Compound; Case; Functional; Remark; Shortest bond length Hf-N [Å]; Longest bond length Hf-N [Å]; Shortest bond length Hf-O (to the surface) [Å]; Longest bond length Hf-O (to the surface) [Å]; Height above the adsorbate-free surface's top heavy atom [Å]
low-cristobalite SiO2 (101) facet terminated by single silanols at 4.9/nm²; "Hf atom (in C6H18HfN3; bonded to 3 N, and to 2 O of the surface) of the adsorbed product of the step O-Hf(NEtMe)3* + NH3 → O-Hf(NH2)(NEtMe)2* + HNEtMe (earlier: Hf(NEtMe)4 binds at O-H and loses NEtMe as HNEtMe), coverage 0.61 per nm²"; r2SCAN+rVV10; the product may have lower forms; 2.01; 2.10; 1.98; 2.53; 1.4